{"formula": "amorphous phase of In-Ga-Zn-O with 3:1:1 cation stoichiometry", "case": "O atom (of those within 4 Å) whose 1s level changes most at an O vacancy holding one H (charge +1)", "xc": "HSE06 ΔSCF on r2SCAN geometries", "remark": "not checked against measurements; a learned potential made the glass; some sites include a lasting rearrangement of the glass", "1σ spread of the O 1s core-level binding-energy shift over 12 sites [eV]": 0.43}
{"formula": "metallic silver (Ag)", "sg": "Fm-3m", "case": "Cl adatom on the (111) surface, Cl adsorbed at the close-packed B step (triangular microfacet) of unreconstructed stepped (332) with 13.2 Å wide terraces, coordinated to 1 edge Ag, one adsorbate every 8.6 Å along the step", "xc": "PBEsol", "height relative to the unrelaxed step edge [angstrom]": 1.89, "in-plane offset Δx from the unrelaxed step edge in the step-down direction [angstrom]": 1.08, "closest Cl-Ag contact [angstrom]": 2.32}